Calculated properties

- TlAs3O8 in P-3: r²SCAN average volume per atom 15 Å³/atom
- SrSbAs in P21/m: r2SCAN+rVV10 average volume per atom 29 Å³/atom
- RbSr2Cr2F11 in I4/mmm: r2SCAN+U average volume per atom 15 Å³/atom
- Ag2PdPt3S8 in P2/m: r²SCAN average volume per atom 19 Å³/atom